Simulation summary

Task: estimate the transition-state theory on rev-vdW-DF2//r²SCAN+rVV10 result for the reaction Ru(tmm)(CO)3 → C7H5O3Ru* + H* (by C-H scission; Ru(tmm)(CO)3 = tricarbonyl(trimethylenemethane)ruthenium) at a full inhibitor layer of butylphosphonic acid (bound by BuPO3H2 → PC4H10O3* + ½ H2; 5.7 per nm²) on Ru(0001) (clean surface) (1.57 nm² cell, gas at 10 Pa) (remark: not checked against measurements; a surface atom is drawn up, over an unknown barrier; from a constrained structure, not a true saddle; its electronic state is in doubt; the reference layer relaxed to a lower form; with estimated vibrations).
Answer: log10 of the rate constant of the reaction from the adsorbed state in s⁻¹ (250 °C) -67.3

Task: estimate the scalar-relativistic r²SCAN result for a two-atom system of uncharged Co and As in free space (lowest electronic state found, spin-unrestricted).
Answer: expectation value of S² (0.6 Å apart) 2.01, expectation value of S² (0.7 Å apart) 2.01, expectation value of S² (0.8 Å apart) 0.00, expectation value of S² (0.9 Å apart) 2.01, expectation value of S² (1 Å apart) 2.25 and expectation value of S² (1.1 Å apart) 2.01

Q: What does DFT-PBEsol give for Ruddlesden-Popper Sr2ZrO4 ((001) film at 0% biaxial strain, space group P42/ncm) (remark: not checked against measurements)?
A: The strain energy relative to the stress-free cell is 0.0 meV per formula unit and the mean in-plane stress (positive if tensile) is 0.0 GPa.

Q: What does PBE0-D3(BJ)/SMD//B3LYP-D4 with no outer waters give for the displacement of 2 H2O from [Ca(H2O)9]²⁺(aq) by H2PO4⁻(aq) to form [Ca(H2PO4)(H2O)7]⁺(aq) (ligand, in any protonation state: phosphate) (remark: the same calculation in ωB97M-V/SMD missed its lab check; the method's mean absolute error on like measurements is 8.8 log units)?
A: The log10 of the binding constant at 25 °C is 6.8.

Task: estimate the DFT-r2SCAN result for Cu substituting for Ru at the metastable form of the coincidence interface of RuAl(110) with O-terminated α-quartz SiO2(0001) (substituting for Ru 0.5 Å from the interface plane, one solute atom per 1.26 nm², matched at 10:6 surface cells, rotated by 0°, SiO2 strained by 1.1% and -1%) (remark: not checked against measurements; an idealized interface, with no sites tried inside the SiO2; the partner has distorted; the clean interface may be only metastable; the host has moments that may be an artifact; the interface was relaxed in a higher electronic state).
Answer: segregation energy from a substitutional site in bulk RuAl (negative if bound) -0.31 eV

Q: What does PBE0-D3(BJ) on r²SCAN+rVV10 geometries give for one H2 molecule in hydrogenated amorphous silicon carbon nitride (SiCN:H) with 21 at.% H (model composition Si46N32C26H28) (at one cell's lowest site, centred 2.42 Å from the nearest atom of the undisturbed glass, closest contact H to H 2.38 Å) (remark: not checked against measurements; the glass is a bond-switching model; for the intact gas, which may also react with the glass)?
A: The solution energy (from the free gas, negative if bound) is -0.17 eV.

Q: What does r²SCAN+rVV10 give for a free-standing (01-11) film of 6 cation layers cut from hexagonal (P-3m1) La2O3 (indexed on a 3.9 × 3.9 × 6.1 Å cell, 2×1 cell, with 3 × (O replaced by NH) on each face per 55 Å² cell) (remark: not checked against measurements; sensitive to the arrangement of H; the k-mesh can miss a band edge)?
A: The ionisation energy (mean of both faces) is 4.01 eV, the electron affinity (mean of both faces) is 1.26 eV and the theoretical band gap (counting any surface states) is 2.8 eV.

Q: What does DFT-r2SCAN give for a single O vacancy in the near-interface region of an amorphous Al2O3/(-201)-oriented β-Ga2O3 structure (1.9 Å into the amorphous Al2O3 from interface 2, at a site bonded to 3 Al) (remark: one site in one model; a lower structure may be missing; the same calculation in HSE06 missed its lab check)?
A: The effective correlation energy U (charge +1) is -1.21 eV.

Q: What does r²SCAN with semicore states give for an O atom (bonded to 1 In, 1 Ga and 1 Zn at 1.81 to 2.17 Å) in In-Ga-Zn oxide (amorphous, 1:3:2 metal atomic ratio) (defect-free, quenched sample 1) (remark: such values missed their lab check; a learned potential made the glass)?
A: The quadrupole coupling C_Q of ¹⁷O is 4.86 MHz.

Q: What does DFT-r2SCAN give for an interstitial Zn atom in borosilicate glass with a B:Si ratio of 4:15 (charge +1, Fermi level at mid-gap, mean over cells' lowest sites) (remark: not checked against measurements; the glass is a bond-switching model)?
A: The solution energy (against bulk Zn) is 2.21 eV and the solution energy (against a free Zn atom) is 0.74 eV.

Q: What does r²SCAN+rVV10 give for magnesium-doped Hf0.5Zr0.5O2, monoclinic P21/c polymorph, 3.12% cation-site substitution, 1.56% of O sites vacant as compensation (clamped to the polar phase's (001) plane at -2% biaxial strain, in its own lowest orientation, one quasi-random Zr16Hf15MgO63 cell) (remark: not checked against measurements)?
A: The shortest edge of the pseudocubic cell is 4.937 Å, the middle edge of the pseudocubic cell is 5.137 Å and the longest edge of the pseudocubic cell is 5.351 Å.

Task: estimate the HSE06 on r²SCAN geometries result for a Ga atom (bonded to 5 O; 2.51 Å from the defect) at interstitial H (charge -1; as a hydroxyl; nearest metals Zn at 2.3 Å, Ga at 2.5 Å, In at 2.7 Å, In at 2.7 Å and In at 2.7 Å) in In-Ga-Zn oxide (amorphous, 3:2:1 metal atomic ratio) (remark: such values missed their lab check; a learned potential made the glass; it may ionize in a larger cell; metals trap two of the electrons, and in HSE06 such forms are almost never as stable as charge +1; includes a lasting rearrangement of the glass).
Answer: quadrupole coupling C_Q of ⁷¹Ga 11.9 MHz

Q: What does r²SCAN ΔSCF on r²SCAN+rVV10 geometries give for an O atom (in C3H9O3Si; bonded to H and O; accepting an H bond from O, donating an H bond to O) of the adsorbed product of the step O-SiMe3* + O3 → O-SiMe2(CH2-OOOH)* (earlier: SiMe3(NMe2) binds at O-H and loses NMe2 as HNMe2) on α-cristobalite SiO2(101) surface with 4.9 single silanol groups per nm² (coverage 0.61 per nm²) (remark: not checked against measurements; the product may have lower forms; less sure, as electrons probably drifted into a level that the hole pulls down)?
A: The core-level O 1s binding-energy shift (relative to O bonded to O in gaseous O3) is -2.00 eV and the final-state (screening) part of the O 1s shift (relative to O bonded to O in gaseous O3) is -1.34 eV.

Q: What does PBEsol ΔSCF on r²SCAN geometries give for an O atom (bonded to 3 Hf at 2.06 to 2.18 Å; 4.4 Å into the monoclinic HfO2(010) from the electrode's outer plane) in a stack of HfO2 (monoclinic, (010) orientation) between TiN(001) electrode layers (remark: atoms' shifts narrowly missed their lab check; one small model of the interface; the stack has a lower, rebuilt form; the shift's zero is unsure by a few tenths of an eV)?
A: The core-level O 1s binding-energy shift (relative to the mean line 3 to 5.5 Å from the metal in the monoclinic HfO2(010)) is 0.29 eV, the initial-state part of the O 1s shift (relative to the mean line 3 to 5.5 Å from the metal in the monoclinic HfO2(010)) is 0.24 eV and the final-state (screening) part of the O 1s shift (relative to the mean line 3 to 5.5 Å from the metal in the monoclinic HfO2(010)) is 0.05 eV.

Task: estimate the transition-state theory on r²SCAN+rVV10 result for the reaction N2H4 → NH2* + NH2* (dissociative adsorption) on clean molybdenum (110) surface (1.12 nm² cell) (remark: this method missed its lab check on barriers).
Answer: log10 of the rate constant of crossing the barrier in s⁻¹ (from the adsorbed state, 100 °C) 9.3, log10 of the rate constant of crossing the barrier in s⁻¹ (from the adsorbed state, 200 °C) 10.2, log10 of the rate constant of crossing the barrier in s⁻¹ (from the adsorbed state, 300 °C) 10.8 and log10 of the rate constant of crossing the barrier in s⁻¹ (from the adsorbed state, 400 °C) 11.2

Q: What does r²SCAN+rVV10 with HSE06 band edges give for interstitial Si in cristobalite-like GeSe2 [I-42d] (remark: a lower state may be missing)?
A: The transition level above valence band (-1/-2) is 1.64 eV and the transition level below conduction band (-1/-2) is 0.73 eV.

Q: What does detailed balance with unit sticking on RPBE//rev-vdW-DF2 give for AlH2F(ads) on W(110) (remark: the same calculation in rev-vdW-DF2 missed its lab check on binding energies; some starts fell apart, so it may be short-lived)?
A: The log10 of the desorption rate constant in s⁻¹ (200 °C) is -13.3, the log10 of the desorption rate constant in s⁻¹ (300 °C) is -8.1 and the log10 of the desorption rate constant in s⁻¹ (400 °C) is -4.5.

Task: estimate the PBEsol on r²SCAN geometries result for Co interstitial in a-TiO2 (Fermi level at mid-gap) (remark: not checked against measurements; a learned potential made the glass).
Answer: most stable charge state 2 e

Q: What does optB86b-vdW on r²SCAN geometries give for vacancy-assisted Ru migration in Rh (rhodium metal) [Fm-3m, no. 225] (on Rh's site, paired with a vacancy of Rh)?
A: The magnetic moment of Ru (at the transition state) is 0.0 μB.

Q: What does RPBE//r²SCAN+rVV10 give for the etch step *Mg + *OH + HCl(g) → *Mg-Cl + H2O(g) (HCl turning OH into H2O; once the site has reacted with 1 HCl) on pristine MgO(100) (1.41 nm² cell) (remark: not checked against measurements; the product is barely a minimum)?
A: The reaction energy (from the separated reactants to the adsorbed products, before desorption) is 0.63 eV and the desorption energy of the gaseous product is -0.17 eV.

Q: What does r²SCAN+rVV10 give for a wurtzite-phase Al0.67Sc0.33N(0001) capacitor with SrO-terminated SrNbO3(001) top and bottom electrodes shorted together (8 cation planes thick, ordered alloy with zigzag chains of the rarer cation, cubic perovskite SrNbO3 strained to fit the film, abrupt single-domain model, planes counted from the interface that the polarization points away from) (remark: not checked against measurements; an electrode reconstructed)?
A: The mean cation Bader charge in cation plane 1 is 2.20 e, the mean cation Bader charge in cation plane 2 is 2.23 e, the mean cation Bader charge in cation plane 3 is 2.23 e, the mean cation Bader charge in cation plane 4 is 2.23 e, the mean cation Bader charge in cation plane 5 is 2.22 e and the mean cation Bader charge in cation plane 6 is 2.22 e.

Task: estimate the PBEsol (partly with r²SCAN force constants) + T-matrix and Boltzmann transport result for Sb on As's site in cubic BAs [F-43m] (neutral, 1e20 defects/cm³) (remark: the same calculation in r2SCAN missed its lab check).
Answer: lattice thermal conductivity at 200 K 296 W/(m K), lattice thermal conductivity at 400 K 185 W/(m K) and lattice thermal conductivity at 600 K 140 W/(m K)

Task: estimate the ωB97M-V/SMD//B3LYP-D4 result for Si–C bond cleavage in the low-k organosilicate cluster model Si(OSiH3)3–CH3 by F⁻ with NH4⁺ in aqueous solution (3 further explicit waters, etchant at 1 mol/L, its parts already together, direct path with no adduct) (remark: this method missed its lab check).
Answer: gas-phase electronic part of the Gibbs energy barrier at 25 °C 139.6 kJ/mol, continuum solvation part of the Gibbs energy barrier at 25 °C 3.0 kJ/mol, zero-point part of the Gibbs energy barrier at 25 °C -11.1 kJ/mol, thermal enthalpy part of the Gibbs energy barrier at 25 °C 6.2 kJ/mol and entropic (-TΔS) part of the Gibbs energy barrier at 25 °C 43.2 kJ/mol

Q: What does DFT-r2SCAN give for TiN (titanium nitride) [Fm-3m, no. 225] (in uniaxial strain normal to (111), lateral lattice held) (remark: not checked against measurements; in r2SCAN an instability sets in before the peak)?
A: The ideal strength in uniaxial strain (first peak of the true stress) is 104.1 GPa, the engineering tensile strain at the peak stress is 45 % and the ratio of the ideal strength to the longitudinal modulus is 0.192.